Calculated properties

When a defect pair of In substituting for Sn and N substituting for O (In(Sn)–N(O)) in cassiterite (tin(IV) oxide) (charge +3, spin 1/2, about C1 symmetry, nucleus: Sn with 6 O at 2.02 to 2.24 Å, 3.1 Å from the atom with the most spin) is calculated with HSE06 (remark: the isotropic part lacks core polarization), the a_iso(¹¹⁹Sn) is -191 MHz and the anisotropic part (A∥ − a)/2 of the ¹¹⁹Sn hyperfine interaction is -12.1 MHz.

When Ga on Si's site next to Sn on Si's site in alpha-quartz SiO2 [P3221] (charge 0, spin 1/2, about C1 symmetry, nucleus: Sn with 4 O at 1.89 to 2.00 Å, part of the defect, 2.0 Å from the atom with the most spin) is calculated with HSE06 (remark: the isotropic part lacks core polarization), the a_iso(¹¹⁹Sn) is 339 MHz and the anisotropic part (A∥ − a)/2 of the ¹¹⁹Sn hyperfine interaction is 11.9 MHz.

We ran PBEsol on HSE06 geometries on Sn on Hf's site next to Sn on Hf's site in monoclinic HfO2 [P21/c] (charge +1, spin 1/2, about C1 symmetry, nucleus: Sn with 7 O at 2.03 to 2.36 Å, part of the defect, 2.17 Å from the atom with the most spin) (remark: the isotropic part lacks core polarization) and found that its a_iso(¹¹⁹Sn) is 133 MHz and its anisotropic part (A∥ − a)/2 of the ¹¹⁹Sn hyperfine interaction is 3.25 MHz.